Calculated properties

Formula & System & Theory & Remark & Result \\
\hline
gas-phase reaction Al(iPr-amd)(C2H5)2 → Al(CH3CH(CH3)NC(CH2)NCH(CH3)CH3)(C2H5) + C2H6 & iPr-amd: N,N'-diisopropylacetamidinate & ωB97M(2)//PBE0-D3(BJ) & not checked against measurements & enthalpy change for the reaction at 298 K 136.4 kJ mol⁻¹ \\
gas-phase oxidative addition RhCp(CO) + SiH2Cl2 → Rh(SiH2Cl)CpCl(CO) & - & ωB97M-V//ωB97X-D3(BJ) & this method missed its lab check on transition metals' reaction enthalpies & molar reaction enthalpy Δ$_r$H at T = 298 K -146.2 kJ mol⁻¹; Gibbs free energy of the products relative to the reactants at 100 °C and 1 bar -78.5 kJ mol⁻¹; Gibbs free energy of the products relative to the reactants at 200 °C and 1 bar -59.6 kJ mol⁻¹; Gibbs free energy of the products relative to the reactants at 300 °C and 1 bar -40.9 kJ mol⁻¹; Gibbs free energy of the products relative to the reactants at 400 °C and 1 bar -22.1 kJ mol⁻¹ \\
gas-phase reaction Sn(iPr)(NMe2)3 + HF → SnF(NMe2)3 + C3H8 & - & PBE0-D3(BJ) & not checked against measurements & ΔH(298 K) of reaction -81.5 kJ mol⁻¹; entropy of reaction at 298 K and 1 bar 34 J/(mol K) \\
gas-phase formation of SiH$_3$Cl and AlH$_2$Cl from SiH$_2$Cl$_2$ and AlH$_3$ via ligand exchange & - & CCSD(T)//ωB97X-D3(BJ) & not checked against measurements & molar reaction enthalpy Δ$_r$H at T = 298 K -71.7 kJ mol⁻¹ \\